Simulation summary

monoclinic ScInGaAlO6 (space group Cm, No. 8) by LDA (remark: doubtful: the cell and its end members may not have kept one structure) → mixing enthalpy with respect to Cm ScGa2AlO6 and Cm ScIn2AlO6 33.12 meV/atom